crystal	system	functional	average length of the bonds to the host lattice formed by germanium in the topmost atomic plane [angstrom]	⟨d(Ge–host)⟩ for Ge in atomic layer 2 [angstrom]	mean length of the Ge atom's bonds to the host (in the third atomic layer (between the dimer rows)) [Å]	mean length of the Ge atom's bonds to the host (in the third atomic layer (under a dimer row)) [Å]	mean length of the Ge atom's bonds to the host (in the fourth atomic layer (between the dimer rows)) [Å]	mean length of the Ge atom's bonds to the host (in the fourth atomic layer (under a dimer row)) [Å]
clean Si(001)-2×1, strained by −1.5% in its plane	neutral Ge atom on Si's site, 2.29 nm² cell	r²SCAN+rVV10	2.45	2.40	2.40	2.40	2.40	2.36